DFT results

According to rev-vdW-DF2, Nb₃Ta₂ (space group Fmmm) has a formation energy from the elements of 0.00 eV per atom. According to HSE06, Sn₂AgIn₂ (space group P3̄m1) has a formation energy from the elements of 0.11 eV per atom.